Calculations on WMoSi2C4 [P3m1] (under uniaxial strain of -1% in the [0001] direction) with PET-OMat-S (machine-learned potential) yield a lowest optical phonon frequency at Γ (imaginary shown as negative) of 57.37 cm-1. Calculations on BSiGeP [Cc] with r2SCAN (remark: doubtful) yield a m_e* of 0.33 mₑ.